Mo(110), with half a layer of O in threefold hollows (2×1), Cl atom (in Cl3Ti; bonded to Ti, and to 2 Mo of the surface) of the adsorbed product of the step TiCl4 → TiCl3* + Cl*, coverage 0.89 per nm²
functional: r2SCAN ΔSCF on r2SCAN+rVV10 geometries
remark: its lab check passed, but had no case like this; the product may have lower forms
core-level Cl 2p3/2 binding energy (from the Fermi level, calibrated to one measured line): 198.68 eV

clean (010) face of orthorhombic NiSi (Pnma, shortest axis b), Cl atom (bonded to Ta, and to Ni of the surface; Cl-Ta 2.44 Å, Cl-surface Ni 2.31 Å) of intact adsorbed TaCl5, adsorbate coverage of 0.89 per nm²
functional: r2SCAN ΔSCF on r2SCAN+rVV10 geometries
remark: its lab check passed, but had no case like this; the thin slab distorts; the surface is metastable, as it has a lower form; at best metastable, as a reacted form is lower
core-level Cl 2p3/2 binding energy (from the Fermi level, calibrated to one measured line): 198.79 eV